First-principles data

La2CaO4 in No. 227 by MS0 -> hole mass (harmonic mean over directions) 2.498 m_e
SnMgS2 in No. 186 by r2SCAN+rVV10 -> hole mass (harmonic mean over directions) 0.766 m_e
RhIr3Ti4Sb4 in No. 215 by LDA -> hole mass (harmonic mean over directions) 0.599 m_e
HfGe3Si2N8 in No. 160 by r2SCAN -> hole mass (harmonic mean over directions) 0.693 m_e
Al3AsSb2 in No. 186 by PBEsol -> hole mass (harmonic mean over directions) 0.214 m_e, shear modulus (Hill average) 30.45 GPa, Young's modulus (Hill average) 77.74 GPa, elastic constant C11 102.1 GPa, elastic constant C12 39.21 GPa
Sr4Te2BrCl3 in No. 8 by r2SCAN+rVV10 (remark: doubtful) -> hole mass (harmonic mean over directions) 0.817 m_e
Mg3NCl2I in Pm by r2SCAN (remark: doubtful) -> hole mass (harmonic mean over directions) 0.757 m_e
TiSe2Cl2 in No. 2 by optB88-vdW -> hole mass (harmonic mean over directions) 1.655 m_e
Rb2PoCl6 in I4/m by r2SCAN (remark: doubtful) -> hole mass (harmonic mean over directions) 2.360 m_e
Na2YScSe3S in Pm by PBEsol -> hole mass (harmonic mean over directions) 0.417 m_e, shear modulus (Hill average) 29.05 GPa, Young's modulus (Hill average) 71.76 GPa, highest zone-centre vibration of the computed cell 271.1 cm⁻¹, energy of mixing from Na2YScSe4 and Na2YScS4 in the P2/m structure 1.767 meV/atom, Poisson's ratio (Hill average) 0.235
ZrSi3C4 in R3m by optB88-vdW -> hole mass (harmonic mean over directions) 0.620 m_e
AlYSbAsO8 in No. 119 by r2SCAN -> hole mass (harmonic mean over directions) 1.794 m_e
ZnBa2F6 in No. 164 by WC (remark: doubtful) -> hole mass (harmonic mean over directions) 3.169 m_e
CsBrCl2 in R-3m by TASK -> hole mass (harmonic mean over directions) 2.286 m_e
Cd4STe3 in No. 121 by PBEsol -> hole mass (harmonic mean over directions) 0.159 m_e, shear modulus (Hill average) 14.77 GPa, Young's modulus (Hill average) 39.98 GPa, elastic constant C11 57.45 GPa, elastic constant C12 39.53 GPa, elastic constant C13 39.54 GPa
LiRhS2 in P-3m1 by PBEsol -> hole mass (harmonic mean over directions) 1.141 m_e, shear modulus (Hill average) 41.55 GPa, Young's modulus (Hill average) 105.5 GPa, elastic constant C11 177.1 GPa, elastic constant C12 63.41 GPa
Zn3Se2Te in P3m1 by PBEsol+D3 -> hole mass (harmonic mean over directions) 0.263 m_e
Mg2BaP2O8 in No. 147 by r2SCAN+D4 (remark: doubtful) -> hole mass (harmonic mean over directions) 9.198 m_e
AgNaSe in No. 67 by r2SCAN (remark: doubtful: it relaxed to a cell whose proportions differ from the given one's by over 8%) -> hole mass (harmonic mean over directions) 1.101 m_e, shear modulus (Hill average) 5.79 GPa, Young's modulus (Hill average) 16.19 GPa, Poisson's ratio (Hill average) 0.398, longitudinal speed of sound in a polycrystal 2.826 km/s
ThMgI2Br4 in No. 12 by rVV10 -> hole mass (harmonic mean over directions) 1.581 m_e, highest zone-centre vibration of the computed cell 271.6 cm⁻¹, energy of mixing from MgThI6 and MgThBr6 in the P-31m structure 3.386 meV/atom
PdCa2Se in No. 166 by LMBJ (remark: doubtful) -> hole mass (harmonic mean over directions) 1.468 m_e
Li6OTe2 in No. 164 by PBEsol+D4 -> hole mass (harmonic mean over directions) 0.423 m_e, shear modulus (Hill average) 23.93 GPa, Young's modulus (Hill average) 59.17 GPa, elastic constant C11 77.07 GPa, elastic constant C12 23.69 GPa
PbRbSbCl6 in No. 149 by PBEsol+D3 (remark: doubtful: it relaxed to a cell whose proportions differ from the given one's by over 8%) -> hole mass (harmonic mean over directions) 2.095 m_e, shear modulus (Hill average) 3.20 GPa, Young's modulus (Hill average) 9.04 GPa, elastic constant C11 27.40 GPa, elastic constant C12 22.07 GPa
K2Fr4IBr5 in No. 8 by PBEsol (remark: doubtful) -> hole mass (harmonic mean over directions) 2.344 m_e